Formula; Case; Functional; Remark; new Cl–La bond length in the product [Å]
LaF3(0001); "ligand transfer F* + SiCl4 → Cl* + SiFCl3, which hands Cl to a top La atom (originally bonded to 9 F; already with 2 Cl in place of as many F), 1.33 nm² cell"; r²SCAN+rVV10; other bonds change too; 2.91